Calculated properties

We ran HSE on CsF6HgY (No. 149) (-1% uniaxial strain along [0001]) and found that its theoretical smallest direct gap is 5.423 eV. When Rh2O3(II)-type gallium oxide (+1% uniaxial strain along [001]) is calculated with DFT-LDA, the theoretical smallest direct gap is 2.699 eV. Experimentally, unstrained Ga2O3 (β, C2/m) has a smallest direct gap of 4.9 eV (ARPES). We ran B1WC on davemaoite (calcium metasilicate) (No. 221) (+3% biaxial strain in the (110) plane) and found that its theoretical smallest direct gap is 5.867 eV, its energy relative to the unstrained cell is 26.39 meV/atom and its mean in-plane stress, positive in tension is 15.23 GPa. We ran HSE on Ga2Se5 (No. 87) and found that its theoretical smallest direct gap is 2.371 eV. We ran DFT-LDA on CdI2-type silicon disulfide (No. 164) (-0.5% uniaxial strain along [11-20]) and found that its theoretical smallest direct gap is 1.838 eV. We ran HSE12s on Ba3Bi2 (No. 164) and found that its theoretical smallest direct gap is 0.792 eV. When Sc5Ga3N8 (Immm) (on the lattice of Sc5Al3N8) is calculated with GGA-PBEsol, the theoretical smallest direct gap is 0.527 eV. When Sr4Sb2O (I4mm) is calculated with HSE, the theoretical smallest direct gap is 1.708 eV.